DFT results

When cubic K2NbBiO6 (Fm-3m, #225) is calculated with PBEsol, the Voigt–Reuss–Hill shear modulus is 97.70 GPa, the VRH Young's modulus is 240.2 GPa, the c11 is 337.1 GPa, the c12 is 53.12 GPa and the c44 is 75.77 GPa.
When tetragonal K2CaTa2O7 (I4/mmm, #139) is calculated with MACE-MPA-0 (machine-learned potential), the Voigt–Reuss–Hill shear modulus is 55.37 GPa, the VRH Young's modulus is 140.2 GPa, the c11 is 261.9 GPa, the c12 is 48.51 GPa, the c13 is 46.30 GPa and the c33 is 135.0 GPa.
We ran Stillinger-Weber (force field) on cubic ordered HgTe0.25Se0.75 (P-43m, #215) and found that its Voigt–Reuss–Hill shear modulus is 17.40 GPa, its VRH Young's modulus is 46.68 GPa, its maximum zone-centre vibrational frequency of the computational cell is 210.7 cm-1, its HgTe–HgSe mixing energy (F-43m endmembers as reference) is 6.603 meV/atom, its Voigt-Reuss-Hill Poisson ratio ν_VRH is 0.341 and its polycrystalline P-wave velocity is 2.965 km s⁻¹.
When trigonal Ba3O2S (P-3m1, #164) is calculated with MACE-MPA-0 (machine-learned potential), the Voigt–Reuss–Hill shear modulus is 25.47 GPa, the VRH Young's modulus is 65.47 GPa, the c11 is 81.20 GPa, the c12 is 38.05 GPa, the c13 is 33.05 GPa and the c33 is 86.78 GPa.
We ran rVV10 on monoclinic NaAlP2Se6 (C2, #5) and found that its Voigt–Reuss–Hill shear modulus is 13.89 GPa, its VRH Young's modulus is 35.45 GPa and its Voigt-Reuss-Hill Poisson ratio ν_VRH is 0.276.
When PtNiCu2 (I4/mmm) is calculated with EAM (force field), the Voigt–Reuss–Hill shear modulus is 59.07 GPa, the VRH Young's modulus is 159.8 GPa, the relative energy E_rel (reference: P4/mmm structure) is -11.09 meV/atom, the Voigt-Reuss-Hill Poisson ratio ν_VRH is 0.352, the polycrystalline P-wave velocity is 4.383 km s⁻¹ and the polycrystalline transverse sound velocity is 2.092 km s⁻¹.
We ran PBEsol on Sc2FeRuIn2 (Amm2) and found that its Voigt–Reuss–Hill shear modulus is 59.98 GPa, its VRH Young's modulus is 154.1 GPa, its Voigt-Reuss-Hill Poisson ratio ν_VRH is 0.285, its polycrystalline P-wave velocity is 5.103 km s⁻¹, its polycrystalline transverse sound velocity is 2.800 km s⁻¹ and its Debye temperature from elastic wave velocities is 359.8 K.
When trigonal SrRh2P2 (P3221, #154) is calculated with SevenNet-l3i5 (machine-learned potential), the Voigt–Reuss–Hill shear modulus is 28.63 GPa, the VRH Young's modulus is 79.92 GPa, the c11 is 156.5 GPa, the c12 is 115.3 GPa, the c13 is 104.4 GPa and the c33 is 192.8 GPa.
We ran SevenNet-0 (machine-learned potential) on monoclinic YSc2GaN4 (Pm, #6) and found that its Voigt–Reuss–Hill shear modulus is 47.78 GPa, its VRH Young's modulus is 127.0 GPa, its Voigt-Reuss-Hill Poisson ratio ν_VRH is 0.329, its polycrystalline P-wave velocity is 6.471 km s⁻¹, its polycrystalline transverse sound velocity is 3.266 km s⁻¹ and its Debye temperature from elastic wave velocities is 451.1 K.
We ran SevenNet-0+D3(BJ) (machine-learned potential) on triclinic Ba2CaB2Se4O2 (P-1, #2) and found that its Voigt–Reuss–Hill shear modulus is 16.09 GPa, its VRH Young's modulus is 41.51 GPa, its Voigt-Reuss-Hill Poisson ratio ν_VRH is 0.289, its polycrystalline P-wave velocity is 3.453 km s⁻¹, its polycrystalline transverse sound velocity is 1.879 km s⁻¹ and its Debye temperature from elastic wave velocities is 220.5 K.
We ran PET-OMat-S (machine-learned potential) on tetragonal HfTiMnCo (P4mm, #99) and found that its Voigt–Reuss–Hill shear modulus is 66.22 GPa, its VRH Young's modulus is 175.3 GPa, its c11 is 282.7 GPa, its c12 is 114.5 GPa, its c13 is 100.8 GPa and its c33 is 290.5 GPa.
When rhombohedral CaMgPtGaO6 (R3, #146) is calculated with MACE-MPA-0 (machine-learned potential), the Voigt–Reuss–Hill shear modulus is 48.54 GPa, the VRH Young's modulus is 130.7 GPa, the c11 is 232.0 GPa, the c12 is 129.3 GPa, the c13 is 99.50 GPa and the c33 is 175.6 GPa.
We ran PET-OMat-S (machine-learned potential) on rhombohedral Ga3B4Sb7 (R3m, #160) and found that its Voigt–Reuss–Hill shear modulus is 35.41 GPa, its VRH Young's modulus is 89.82 GPa, its c11 is 109.1 GPa, its c12 is 30.51 GPa, its c13 is 42.70 GPa and its c33 is 138.3 GPa.
When tetragonal NiAuIn4 (P4/mmm, #123) is calculated with SevenNet-0 (machine-learned potential), the Voigt–Reuss–Hill shear modulus is 15.18 GPa, the VRH Young's modulus is 42.27 GPa, the c11 is 85.31 GPa, the c12 is 53.44 GPa, the c13 is 55.33 GPa and the c33 is 88.99 GPa.
When rhombohedral Pb3MgSe4 (R-3m, #166) is calculated with PBEsol, the Voigt–Reuss–Hill shear modulus is 28.43 GPa, the VRH Young's modulus is 72.99 GPa, the c11 is 88.18 GPa, the c12 is 35.41 GPa and the c13 is 43.56 GPa.
When Fr2Na3Br2Cl3 (Cm) is calculated with PBEsol, the Voigt–Reuss–Hill shear modulus is 8.03 GPa, the VRH Young's modulus is 20.94 GPa, the maximum zone-centre vibrational frequency of the computational cell is 195.3 cm-1, the Fr2Na3Br5–Fr2Na3Cl5 mixing energy (C2/m endmembers as reference) is 2.246 meV/atom, the Voigt-Reuss-Hill Poisson ratio ν_VRH is 0.303 and the polycrystalline P-wave velocity is 2.655 km s⁻¹.
We ran optPBE-vdW on cubic NbMnFeSn (F-43m, #216) and found that its Voigt–Reuss–Hill shear modulus is 98.80 GPa, its VRH Young's modulus is 253.7 GPa, its c11 is 327.2 GPa, its c12 is 129.5 GPa, its c44 is 98.77 GPa and its Voigt-Reuss-Hill Poisson ratio ν_VRH is 0.284.
When tetragonal sodium metaborate (I-42d, #122) is calculated with PET-MAD-S 1.6 (machine-learned potential), the Voigt–Reuss–Hill shear modulus is 94.79 GPa, the VRH Young's modulus is 236.9 GPa, the c11 is 337.7 GPa, the c12 is 74.98 GPa, the c13 is 109.5 GPa and the c33 is 192.2 GPa.
When orthorhombic In5NP3As (Imm2, #44) is calculated with SevenNet-l3i5 (machine-learned potential), the Voigt–Reuss–Hill shear modulus is 31.11 GPa, the VRH Young's modulus is 80.40 GPa, the Voigt-Reuss-Hill Poisson ratio ν_VRH is 0.292, the calculated Vickers hardness (empirical relation) is 4.697 GPa, the polycrystalline P-wave velocity is 4.538 km s⁻¹ and the polycrystalline transverse sound velocity is 2.458 km s⁻¹.
We ran PET-OMat-S (machine-learned potential) on trigonal Rh3CoGa2 (P-3m1, #164) and found that its Voigt–Reuss–Hill shear modulus is 65.62 GPa, its VRH Young's modulus is 175.9 GPa, its c11 is 291.6 GPa, its c12 is 142.8 GPa, its c13 is 121.4 GPa and its c33 is 299.8 GPa.
When Mg2CuAl (Amm2) is calculated with PET-OMAD-S (machine-learned potential), the Voigt–Reuss–Hill shear modulus is 31.58 GPa, the VRH Young's modulus is 80.07 GPa, the Voigt-Reuss-Hill Poisson ratio ν_VRH is 0.268, the polycrystalline P-wave velocity is 5.470 km s⁻¹, the polycrystalline transverse sound velocity is 3.080 km s⁻¹ and the Debye temperature from elastic wave velocities is 394.1 K.
We ran PET-MAD-S 1.6 (machine-learned potential) on Li2CdZnAs2 (R3m) and found that its Voigt–Reuss–Hill shear modulus is 38.05 GPa, its VRH Young's modulus is 92.51 GPa, its c11 is 106.3 GPa, its c12 is 27.99 GPa, its c13 is 26.07 GPa and its c33 is 115.2 GPa.
When tetragonal Lu4Au3Li (P4/mmm, #123) is calculated with PET-OMat-S (machine-learned potential), the Voigt–Reuss–Hill shear modulus is 26.39 GPa, the VRH Young's modulus is 69.27 GPa, the c11 is 98.84 GPa, the c12 is 57.13 GPa, the c13 is 46.51 GPa and the c33 is 70.18 GPa.
We ran SevenNet-0 (machine-learned potential) on tetragonal Au3Mn2 (I4/mmm, #139) (remark: not the ground state) and found that its Voigt–Reuss–Hill shear modulus is 20.58 GPa, its VRH Young's modulus is 58.19 GPa and its Voigt-Reuss-Hill Poisson ratio ν_VRH is 0.413.